Formula; Symmetry; System; Functional; Remark; Result; experiment
Mg3HfTi2Ag6; Cmmm; on the lattice of Mg3HfTi2Pd6; HSE06 hybrid DFT; -; theoretical band gap 0.0 eV; -
NiWO4; P2/c; spins up-down-up-down; HSEsol; -; theoretical band gap 3.7 eV; NiWO4 (wolframite, P2/c): band gap 2.97 eV
Hf3Zr2TiCu6; Cmm2; -; DFT (PBEsol); -; volume 16 Å³ per atom; -
Fe3Al; Fm-3m; -; TM; -; volume 11 Å³ per atom; -
Rb2AgBiF6; Fm-3m; -; DFT (PBEsol); -; volume 20 Å³ per atom; -
Ba3CdO4; Cmmm; -; DFT-LDA; -; "shear modulus (Hill average) 27.93 GPa; Young's modulus (Hill average) 74.27 GPa; Poisson's ratio (Hill average) 0.330; longitudinal speed of sound in a polycrystal 4.055 km/s; transverse speed of sound in a polycrystal 2.044 km/s"; -
SrCuSn; P63/mmc; -; r2SCAN+SOC; -; formation energy -0.4 eV per atom; -
NbRhAu; I4mm; -; PBEsol+DMFT; -; theoretical band gap 0.0 eV; -
Ba3HfTi2O9; Amm2; -; r2SCAN meta-GGA; doubtful; hole mass (harmonic mean over directions) 1.445 m_e; -
La2SiO5; C2/c; +3% biaxial strain in the (001) plane; AM05; -; electron effective mass 0.69 electron masses; -
AlGaB4; Fddd; -; r2SCAN meta-GGA; -; volume 9 Å³ per atom; -
VRh8; I4/mmm; at 6 GPa; TASK; -; density of states within about 0.2 eV of the Fermi level 0.953 states/eV per atom; -